DFT results

near-interface oxygen vacancy in a-Al2O3/a-SiO2 (a-Al2O3 side of interface 1, d = 2.6 Å) was studied in HISS (remark: one site in one model; a metastable level in HSE06; the glass itself may hold the carrier; includes a wider rearrangement of the stack; the same calculation in HSE06 missed its lab check), where its transition level above valence band of amorphous Al2O3 (0/-1) equals 6.35 eV.